compound & system & method & remark & result \\
\hline
(2×1)-reconstructed Si$_{0.5}$Ge$_{0.5}$(100) surface with each dimer atom terminated by one hydrogen atom & etch step (*Si)Si(OH)3 + H2O(g) + H2O(g) → *SiH + H2O(g) + Si(OH)4(g) (H2O breaking the last Si-Si back bond, with a second H2O as the proton's relay; once the site has reacted with 2 H2O), Si site with initial bond lengths Si–O 1.63, 1.64, 1.65 Å and Si–Si 2.36 Å, 2.36 Å bond cleaved, 1.22 nm² cell & transition-state theory on HSE06-D3(BJ)//r2SCAN+rVV10 & r2SCAN+rVV10 missed its lab check on barriers; one random arrangement of the alloy & log10 k (k in s⁻¹, reaction from the adsorbed state, 25 °C) -4.4; log10 k (k in s⁻¹, reaction from the adsorbed state, 250 °C) 2.7; log10 k (k in s⁻¹, reaction from the adsorbed state, 600 °C) 6.5 \\
clean silicon (001) 2×1 surface with SB steps of the rebonded type & reaction SiH3Cl(g) → SiH2Cl* + H* (dissociative adsorption) at two neighbouring rebonded atoms at a step's foot (bare Si and bare Si), 4.73 nm² surface cell & transition-state theory on HSE06-D3(BJ)//r2SCAN+rVV10 & r2SCAN+rVV10 missed its lab check on barriers; the steps were kept buckled, though a level form with spins is lower in some methods & log10 of the surface reaction rate constant in s⁻¹, starting from the adsorbed state, at 1000 °C 11.5 \\